- NiAs-type PtBi (space group P63/mmc), neutral Bi vacancy, 48-atom cell: PBE (remark: doubtful) average DOS within approximately ±0.4 eV of the Fermi level 0.546 states/eV per atom
- (11-20)-oriented ordered Mg0.5Zn0.5Te surface (space group R3m, rhombohedral), 4.4 Å thick layer: LDA electron affinity 3.4 eV
- SiS2, (110) film, about 10 Å thick: HSE06@PBE electron affinity 3.9 eV
- (100)-oriented Na4PdPtAs4 surface (space group C2/m, monoclinic), 13.6 Å thick layer: PBE average DOS within approximately ±0.2 eV of the Fermi level 0.150 states/eV per atom
- (100)-oriented Y2Sc2InN5 surface (space group C2/m, monoclinic), 19.2 Å thick layer: PBE average nearest-neighbor distance 2.234 Å, slab thickness between the outermost nuclei 17.83 Å, shortest interatomic distance 2.016 Å
- (10-10)-oriented hexagonal CdS surface, 7.3 Å thick layer: PBE+D3(BJ) ionization energy 6.0 eV; vs observed: CdS (P63mc): ionisation energy 7.21 eV
- SiO2 (space group I-4), (110) surface, 12.3 Å film: PET-OMat-S+D3(BJ) (machine-learned potential) E_surf 1.7 J m-2; vs observed: SiO2 (amorphous): mean surface energy 0.27 J/m² (surface enthalpy)
- SnSi2CGe2 (space group P3m1, trigonal): LAK (remark: doubtful: it includes the strain energy of another functional's geometry) E_f 0.5 eV atom⁻¹